Computed values

[PW91] trigonal N₂ScTi (P3m1, No. 156): DOS near E_F (about ±0.4 eV) = 0.272 states/eV per atom
[PBE] orthorhombic NiPtSi₂Ti₂ (Pmn2₁, No. 31): DOS near E_F (about ±0.4 eV) = 0.471 states/eV per atom
[PBEsol] Te2MoO9 (P4/mmm), on the lattice of W2MoO9: DOS near E_F (about ±0.4 eV) = 0.176 states/eV per atom
[LDA] hexagonal MoReS₈W₂ (P6̄m2, No. 187): DOS near E_F (about ±0.4 eV) = 0.248 states/eV per atom, maximum atom-resolved spin moment = 0.000 μB
[WC] trigonal ReTaTe₄ (P3̄m1, No. 164), at p = 6 GPa: DOS near E_F (about ±0.4 eV) = 0.778 states/eV per atom
[PW91] hexagonal Fe₃LaSi₂ (P6/mmm, No. 191), spin polarization neglected (remark: doubtful): DOS near E_F (about ±0.4 eV) = 1.437 states/eV per atom
[PBEsol] tetragonal As₂Ni₄Ti (P4₂/mnm, No. 136), +3% axial strain in the [110] direction: DOS near E_F (about ±0.4 eV) = 0.823 states/eV per atom, strain energy = 5.466 meV atom⁻¹, uniaxial stress (tension positive) = 4.586 GPa
[LDA] hexagonal AlBSb₂ (P6̄m2, No. 187): DOS near E_F (about ±0.4 eV) = 0.434 states/eV per atom